Computed values

At the HSE12s+SOC level, VZn2Ga (space group P4/mmm) shows a mean atomic volume of 14 Å^3/atom.
According to DFT-HSE06, Ge2Si (space group I-4m2) has a mean atomic volume of 22 Å^3/atom.
At the DFT-PBEsol level, MnRh2Al3 (space group P4/mmm) (+3% biaxial strain in the (110) plane) shows a frequency of the lowest Γ-point optical mode (negative values denote imaginary frequencies) of 103.3 cm⁻¹.
According to DFT (LDA), CsAu (space group P-6m2) has a computed minimum direct band gap of 2.050 eV.
At the PET-OMAD-S (machine-learned potential) level, Hf2PdN (space group R3m) shows a frequency of the lowest Γ-point optical mode (negative values denote imaginary frequencies) of 87.05 cm⁻¹.
At the rVV10 level, ScAs3Te6 (space group R3m) shows a ΔHf of -0.3 eV/atom.
According to DFT-PBEsol, Cd4Zn2Se2Te3S (space group P1) (+1% biaxial strain in the (100) plane) has an elastic strain energy of 1.579 meV/atom and an average in-plane stress (tensile positive) of 0.889 GPa.
According to PET-OMAD-S (machine-learned potential), Mg3BN3 (space group P4/mmm) has a bulk modulus K of 121 GPa.
At the PET-OMat-S (machine-learned potential) level, Al5N4As (space group Imm2) shows a frequency of the lowest Γ-point optical mode (negative values denote imaginary frequencies) of 126.2 cm⁻¹.
According to GW (G0W0 from r²SCAN), Rb2CsKAg4S4 (space group C2/m) (+1% biaxial strain in the (100) plane) has a computed E_gap of 1.3 eV.
According to DFT-r2SCAN, MgZn3Se2Te2 (space group P3m1) (at 8 GPa) (remark: without LO-TO splitting) has a highest optical phonon frequency at Γ of 364 cm⁻¹.
According to DFT (LDA), NaIrS2 (space group R-3m) has a ΔHf of -0.8 eV/atom.
At the DFT-r2SCAN level, Ga3P2As (space group Pmn21) shows a ΔHf of -0.5 eV/atom.
At the MACE-MPA-0 (machine-learned potential) level, Li2Al2SeS3 (space group C2) shows a frequency of the lowest Γ-point optical mode (negative values denote imaginary frequencies) of 98.54 cm⁻¹.
According to OFR2, InGaP2 (space group P3m1) (at 1.5 GPa) has a mean atomic volume of 22 Å^3/atom.
According to DFT-r2SCAN, SrPt4O8 (space group R-3m) (on the lattice of SrNi4O8) (remark: without LO-TO splitting) has a highest optical phonon frequency at Γ of 607 cm⁻¹.
According to DFT-r2SCAN, CrP4 (space group Immm) (remark: doubtful: it relaxed to a cell whose proportions differ from the given one's by over 8%) has a density of states within about 0.4 eV of the Fermi energy of 0.302 states/eV per atom, a spin polarisation of the electronic states near the Fermi level of 14.82 %, a highest Gamma-point phonon wavenumber of the calculated cell of 492.6 cm⁻¹ and a maximum local spin moment of 2.300 μ_B.
At the MACE-MPA-0 (machine-learned potential) level, LaCu2Si (space group R-3m) shows an elastic stiffness c44 of 26.61 GPa, a Poisson's ratio νH in the Hill approximation of 0.286, a polycrystalline longitudinal sound velocity of 4.467 km s⁻¹, a transverse acoustic velocity vT in polycrystalline form of 2.446 km s⁻¹ and a Debye temperature from elastic constants of 303.7 K.
At the DFT (LDA) level, Au5Cu (space group P-62m) (on the lattice of Au5Ag) shows a density of states within about 0.2 eV of the Fermi energy of 0.304 states/eV per atom.
According to DFT-HSE06, Tl7InS4 (space group P3m1) has a mean atomic volume of 32 Å^3/atom.
At the PBEsol on HSE06 bands + spin-orbit coupling level, MgZnO2 (space group P-4m2) (+1% uniaxial strain along [001]) shows an orientation-averaged electron mobility at 300 K of 217.6 cm² V⁻¹ s⁻¹, a μn (∥ stress, 300 K) of 216.1 cm² V⁻¹ s⁻¹ and an average μe perpendicular to the stress direction at T = 300 K of 218.3 cm² V⁻¹ s⁻¹.
At the MN15-L level, BaMg2Au2 (space group I4/mmm) shows a density of states within about 0.2 eV of the Fermi energy of 0.475 states/eV per atom.
At the DFT-r2SCAN level, BaIrF6 (space group R-3m) (+1.5% biaxial strain in the (11-20) plane, other dimensions held) shows a total magnetic moment per atom of 0.1 μB per atom.
According to TM, LaPtCu4 (space group P-6m2) (on the lattice of SrPtCu4) has a computed E_gap of 0.0 eV.